With r2SCAN+U shifted to the HSE06 gap, we obtain for Co2O7C2 (space group C2) a zero-frequency electronic refractive index of 1.71, a high-frequency dielectric constant of 2.93, a refractive index at a wavelength of 589 nm of 1.79, a birefringence in the long-wavelength limit of 0.157, a birefringence value (Δn) at λ = 589 nm of 0.213 and an Abbe number of 10.